Calculated properties

MnSn4Te5 (I4) by PET-OMat-S (machine-learned potential) (remark: not the ground state) => c44 8.66 GPa, ν (Hill average) 0.281, v_L (polycrystal) 3.010 km/s, transverse elastic wave velocity in the polycrystal 1.661 km/s, Debye temperature Θ_D from the average sound velocity 174.4 K
MgPtSn intermetallic (F4̄3m), neutral point defect V_Sn, periodic cell with 24 atoms by r²SCAN (remark: doubtful) => DOS within ~0.4 eV of E_F 0.449 states/eV per atom
Zr₃CN₂ (P6̄m2), point defect P_N (site 1 of 2), sublattice concentration 1/12 by LDA (remark: doubtful: the average over energy may be far from the value at the Fermi level itself, and can even change the other way) => DOS within ~0.4 eV of E_F 0.280 states/eV per atom
barium strontium germanide Ba₂SrGe₆ (Immm), (100) slab, film thickness 7.0 Å by r²SCAN => DOS within ~0.2 eV of E_F 0.279 states/eV per atom
K3CrO8 (I-42m), K-site Rb (12-fold site), 1/6 substitution by r2SCAN+rVV10 => M_tot per cell 2 Bohr magnetons, largest local spin magnetic moment μ_spin 1.113 Bohr magnetons
scandium vanadium oxide Sc₂V₃O₈ (C2/m), (100) slab, film thickness 5.0 Å by GGA-PBEsol => E_vac − E_F 1.73 eV
barium zirconium oxide BaZrO₃ (R3̄c), (101̄0) slab, film thickness 6.8 Å by GGA-PBEsol => surface formation energy 1.28 J/m^2
In₆AlP₂As₅ (R3m), point defect Si_As (site 5 of 5), 6.67% Si doping by HSE06 => theoretical maximum bandgap in the neighbourhood of the Fermi energy 0.777 eV, theoretical occupied-unoccupied gap 0.000 eV
gallium aluminum phosphide GaAl₅P₆ (R3), neutral point defect V_Ga, 48 atoms per supercell, pure elements as reference by HSE06 => defect formation energy 5.21 eV
PtNi₂CuAl₄ intermetallic (P4mm), (110) slab, film thickness 4.1 Å by GGA-PBEsol => theoretical energy band gap 0.00 eV
LaRhGa (P63/mmc), neutral Rh vacancy, 24-atom cell by AM05 => DOS within ~0.4 eV of E_F 0.832 states/eV per atom
NiGa₅ intermetallic (I4/mcm), point defect Co_Ni, sublattice concentration 1/4 by optB88-vdW (remark: doubtful: it includes the strain energy of another functional's geometry) => ΔE_sub 0.11 eV
Ti2N (P-3m1), O substituting for N, 1 in 9 by r2SCAN+D3(BJ)-ATM => DOS within ~0.4 eV of E_F 0.721 states/eV per atom
PtPd intermetallic (P6̄m2), neutral point defect Pd_Pt, periodic cell with 36 atoms by r²SCAN => DOS within ~0.4 eV of E_F 1.658 states/eV per atom
MoIr₃ intermetallic (P6₃/mmc), (0001) slab, film thickness 4.4 Å by GGA-PBEsol => E_vac − E_F 5.27 eV
NbVMo2F12 (I4/mmm) by GGA-PBEsol (remark: not the ground state; doubtful: two programs disagree under PBEsol) => atomic volume 16.3 Å^3/atom